First-principles data

According to PBE+D3(BJ), tetradymite-type Sb2SeTe2 ((0001) in-plane biaxial strain of -1.6%) has a lattice strain perpendicular to the (0001) planes of 1.728 %.

According to GGA-PBEsol, Mg2AsCl (space group P3m1) (+2.4% biaxial strain in the (0001) plane) has a lattice strain perpendicular to the (0001) planes of -1.246 %.

According to PBE+D3(BJ), MoSSe (space group P63mc) (+0.8% biaxial strain in the (0001) plane) has a lattice strain perpendicular to the (0001) planes of -0.287 %.

At the PBE+D3(BJ) level, VSSe (space group No. 187) ((0001) in-plane biaxial strain of +2%) shows a lattice strain perpendicular to the (0001) planes of -0.866 %.

According to PBE+D3(BJ), Janus SnSSe (space group No. 156) ((0001) in-plane biaxial strain of -0.8%) has a lattice strain perpendicular to the (0001) planes of 0.770 %.

According to GGA-PBE, In5PAs2Sb2 (space group R3m) (+1.5% biaxial strain in the (0001) plane) has a lattice strain perpendicular to the (0001) planes of -0.836 %.

At the r²SCAN level, shandite Pb2Ni3S2 ((0001) in-plane biaxial strain of +1%) shows a lattice strain perpendicular to the (0001) planes of -0.844 %.

At the GGA-PBE level, Li2RhPtGa4 (space group R-3m) (-1% biaxial strain in the (0001) plane) shows a lattice strain perpendicular to the (0001) planes of 0.720 %.

At the PBE+D3(BJ) level, YBiTe3 (space group R3m) (+1.6% biaxial strain in the (0001) plane) shows a lattice strain perpendicular to the (0001) planes of -1.307 %.

At the PBE+D3(BJ) level, VMoS2Se2 (space group No. 156) ((0001) in-plane biaxial strain of +2.4%) shows a lattice strain perpendicular to the (0001) planes of -1.027 %.

According to GGA-PBE, NbTaLi2O6 (space group No. 146) ((0001) in-plane biaxial strain of -1.5%) has a lattice strain perpendicular to the (0001) planes of 0.895 %.

At the GGA-PBEsol level, δ-WN (space group P-6m2) (-2.25% biaxial strain in the (0001) plane) shows a lattice strain perpendicular to the (0001) planes of 1.787 %.